Calculated properties

BaMgSn (space group P4/nmm) was studied in DFT (PBEsol), where its mean atomic volume equals 32.0 Å³ per atom.

Within r2SCAN meta-GGA, a (001)-oriented surface of Sc$_{15}$Zr$_{21}$B$_{4}$C$_{36}$ (space group Cm) is found to have a γ$_{surf}$ of 1.47 J/m^2.

Rh$_{4}$In$_{3}$Bi (space group Im$\bar{3}$m) was studied in r2SCAN+rVV10, where its net magnetization equals 0.13 Bohr magnetons per atom.

Within r2SCAN meta-GGA, a (105)-oriented surface of Ti$_{2}$RuAu$_{2}$ (space group I4/mmm) is found to have an E$_{vac}$ − E$_{F}$ of 4.56 eV.

A (20$\bar{2}$1)-oriented surface of IrB (space group P$\bar{6}$m2) was studied in r2SCAN meta-GGA, where its γ$_{surf}$ equals 2.07 J/m^2.

Within r2SCAN meta-GGA, Ra$_{2}$MgO$_{2}$F$_{2}$ (space group I4/mmm) is found to have a shear modulus of 30 GPa and a Young's modulus of 80 GPa.

Y$_{2}$Mg$_{2}$Ru (space group I4/mmm) was studied in r2SCAN meta-GGA, where its D$_{calc}$ equals 4.56 g/cm³, its E$_{hull}$ (compound itself excluded from the hull) equals -8 meV/atom, its cohesive energy per atom equals 3.84 eV atom⁻¹ and its DOS at E$_{F}$ equals 0.47 per eV per atom.

Within DFT (PBEsol), Ti2Ir3Zn (space group C2/m) is found to have a formation energy of -0.75 eV atom⁻¹.

Within r2SCAN meta-GGA, CuOsO$_{4}$ (space group Cmmm) is found to have a net magnetization of 0.00 Bohr magnetons per atom.

A Ni-for-Ti substitution in ZnGaAlTiN$_{4}$ (space group Pc) was studied in the study of a defect in HSE06 (with r2SCAN's lattice and size correction), where its HSE06 donor ionization energy equals 3.97 eV, its HSE06 acceptor ionisation energy of the defect, measured from the top of the valence band equals 0.84 eV and its deepest defect level from the nearest band edge (HSE06) equals 1.64 eV.

Mn(SeO$_{3}$)(SeO$_{4}$) (space group P$\bar{3}$) was studied in r2SCAN+U+rVV10, where its maximum magnetic moment on an individual atom equals 2.62 μ_B, its J$_{s}$ equals 0.00 T and its energy by which FM order is favored over the best competing order equals -6 meV per magnetic atom.

BaLa$_{9}$Al$_{2}$N$_{8}$ (space group P4mm) was studied in DFT (PBEsol), where its calculated electronic band gap equals 0.00 eV.

Within DFT (PBEsol), a (201)-oriented surface of ZnTa$_{2}$O$_{6}$ (space group C2) is found to have a γ$_{surf}$ of 0.68 J/m^2.

Within r2SCAN+rVV10, HfTe$_{8}$ (space group R$\bar{3}$) is found to have a B$_{0}$ of 26 GPa.

Within HSE06 hybrid DFT, ZnSc4In2SnS12 (space group P21) is found to have a calculated electronic band gap of 2.86 eV.

Li2PbO3 (space group C2/m) was studied in r2SCAN meta-GGA, where its mean atomic volume equals 10.8 Å³ per atom.